Computed values

r2SCAN+rVV10//rev-vdW-DF2 predicts that the reaction CH* → C* + H* on Rh(111) (remark: not checked against measurements; the slab's lower magnetic state isn't used) has an energy of reaction with all species adsorbed separately of 0.17 eV. rev-vdW-DF2//r2SCAN+rVV10 gives the reaction N-H* + hexyne → N-(hexyne·H)* (hexyne = 3-hexyne) on amorphous Si3N4 with surface densities of 4.3 NH2 and 4.3 NH per nm² (slab cell with a surface area of 1.16 nm²) (remark: not checked against measurements; its edge-sharing tetrahedra may be unusually reactive; one patch of a glass that a learned potential made; the slab has a lower form) an energy change of reaction from isolated reactants to adsorbed products of -1.48 eV. ωB97M-V//r2SCAN+rVV10 with a CCSD(T) cluster correction gives the reaction SiH2Cl* + H* → SiH2* + HCl(g) (elimination from an adsorbed fragment; the group's Cl leaves with the other site's H, and its Si atom bonds to that site) at an atom of a step's edge and a top atom bonded to it (C-SiH2Cl and Si-H) on otherwise H-terminated 4H-SiC(0001) with bilayer steps (lateral cell area of 2.62 nm²) (remark: not checked against measurements; the initial surface has a lower form) an energy of reaction to the separated products of 2.67 eV and a pre-desorption reaction energy (to adsorbed products) of 2.52 eV. rev-vdW-DF2//r2SCAN+rVV10 gives the reaction O-[C3H9Si]* + Hf(NMe2)4 → O-Hf(NMe2)3* + [C3H9Si]NMe2 (Hf(NMe2)4 = tetrakis(dimethylamido)hafnium) at a full inhibitor layer of (dimethylamino)trimethylsilane (bound by SiMe3(NMe2) + H* → SiC3H9* + C2H7N; 3.0 per nm²), less one molecule per cell, on hydroxylated monoclinic ZrO2(-111) facet bearing 4.5 bridging OH groups per square nanometer (slab cell with a surface area of 1.33 nm²) (remark: not checked against measurements) an energy change of reaction from isolated reactants to adsorbed products of 0.34 eV. rev-vdW-DF2 gives the decomposition of surface-bound MoN(CO) to surface-bound Mo(CO) and nitrogen adatom on Mo(110) (remark: this method puts whole depositions too far uphill) an energy of reaction with all species adsorbed separately of 0.43 eV. r2SCAN+rVV10 predicts that the reaction SiH2* → SiH* + H* (decomposition of an adsorbed fragment; the group's H moves to a surface Si atom that is two bonds from its site) bridging the two atoms of one dimer (Si and Si) on otherwise uncovered silicon (001) surface with 2×1 periodicity (lateral cell area of 2.36 nm²) (remark: not checked against measurements; the path was followed in a higher electronic state) has a net energy change on reaction, ΔE of 0.07 eV. r2SCAN+rVV10//rev-vdW-DF2 gives bond scission in Co(CO)3(NO)* to give Co(CO)3* and NO* on Si-terminated CoSi2(111) with a pre-existing O adlayer of 2.7 atoms per nm² (lateral cell area: 1.12 nm²) (remark: this method puts whole depositions too far uphill; the surface itself rearranges) an energy of reaction with all species adsorbed separately of -2.25 eV. RPBE//rev-vdW-DF2 predicts that the CH3C(O)2CHC(CH2)O* + O* → CH3C(O)2CHC(CH)O* + OH* step on the (10-11) surface of Ru (remark: not checked against measurements) has an energy of reaction with all species adsorbed separately of 0.92 eV. rev-vdW-DF2 on r2SCAN+rVV10 geometries gives the reaction Si-C + H2 → Si-H + H-C of one molecule with one Si-C bond in a-SiC:H with 42 at.% H (modeled as Si40C44H60) (search over bonds of this kind, lowest result) (remark: the same calculation in r2SCAN+rVV10 missed its lab check on reaction energies; the glass is a bond-switching model) a ΔE_r with respect to the isolated gas molecule and the empty glass host (exothermic if < 0) of -0.65 eV. rev-vdW-DF2 predicts that Si2H6* ⟶ SiH3SiH2* + H* at the Si-terminated (011) facet of PtSi (lattice constants b < a < c) (remark: not checked against measurements) has an energy of reaction with all species adsorbed separately of -1.40 eV. optB88-vdW//rev-vdW-DF2 gives splitting of chemisorbed C2H5 into adsorbed C2H4 and a hydrogen adatom on Al-terminated θ-CuAl2(001) (remark: not checked against measurements) an energy of reaction with all species adsorbed separately of 0.17 eV. optB88-vdW//rev-vdW-DF2 gives the reaction AlH(Me-amd)* → Al(Me-amd)* + H* on Al/Sc-terminated Al3Sc(111) (Me-amd: N,N'-dimethylacetamidinate) (remark: this method puts whole depositions too far uphill) an energy of reaction with all species adsorbed separately of 0.09 eV. optB88-vdW//r2SCAN+rVV10 gives the reaction O-H* + HfCp2Cl2 → O-Hf(C5H5)Cl2* + CpH (HfCp2Cl2 = dichlorobis(cyclopentadienyl)hafnium) at a full inhibitor layer of butanethiol (bound by BuSH + OH* → C4H9S* + H2O; 3.3 per nm²), less one molecule per cell, on a-HfO2 slab with 6.7 surface OH per nm² (slab cell with a surface area of 1.19 nm²) (remark: not checked against measurements; one patch of a glass that a learned potential made) an energy change of reaction from isolated reactants to adsorbed products of -1.40 eV and a ΔE_r for non-interacting reactants going to non-interacting products of -0.98 eV. r2SCAN+rVV10//rev-vdW-DF2 predicts that the decomposition of surface-bound CH3N(CH2)CH2 to surface-bound CH3N(CH)CH2 and hydrogen adatom on Ni(111) (remark: not checked against measurements) has an energy of reaction with all species adsorbed separately of -0.10 eV. RPBE//r2SCAN+rVV10 gives the etch step (*NH)2(*O)Si(OH) + HF(g) → (*NH)2(*O)SiF + H2O(g) (HF replacing OH, with a neighbouring group of the surface as the proton's relay) on amorphous Si2N2O with 1.7 NH2, 3.4 OH and 3.4 NH per nm² (at the Si that starts bonded to O at 1.62, O at 1.66, N at 1.70 and N at 1.73 Å, whose 1.62 Å bond breaks, 1.18 nm² cell) (remark: not checked against measurements; its edge-sharing tetrahedra may be unusually reactive; one patch of a glass that a learned potential made; one site of one small amorphous model; the surface is metastable, as it has a lower form) a ΣE(isolated products) − ΣE(isolated reactants) of -0.38 eV. optB88-vdW//rev-vdW-DF2 predicts that the reaction ring-C6* → chain-C6* on Ir(111) (chain-C6: a chain of bare carbon atoms, ring-C6: a ring of bare carbon atoms) (remark: not checked against measurements) has an energy of reaction with all species adsorbed separately of -0.12 eV.